Computed values

Within HSE06 hybrid DFT, substitutional Os on the Pt site in freestanding 1T-PtS2 monolayer (remark: a hybrid suits the metal reservoir poorly; not checked against measurements) is found to have a formation energy when neutral (from hcp Os and fcc Pt) of 1.45 eV.

W_Mo in freestanding 1L MoS2 (2H phase, biaxial strain ε = −2%) was studied in r2SCAN+rVV10 (remark: a lower bound, as the guest's own compounds aren't counted; not checked against measurements), where its formation energy when neutral (Mo-rich, with W from bcc W) equals 0.21 eV and its formation energy when neutral (S-rich, with W from bcc W) equals -2.52 eV.